Simulation summary

ordered Sn0.75Si0.25O2 in Immm by PET-OMat-S (machine-learned potential) => atomic volume 11.4 Å3/atom
CaInSeS in R3m, lattice fixed to that of CaYSeS by r2SCAN+SOC => density of states N(E) averaged over approximately E_F ± 0.2 eV 0.706 states/eV per atom, average Fermi velocity 2.273 10⁵ m/s
ZrNbCN in P4/mmm by PBEsol => heat of formation -1.25 eV per atom
HgB2C8N8 in P-3m1 by HSE06+D3 => calculated smallest direct gap 6.500 eV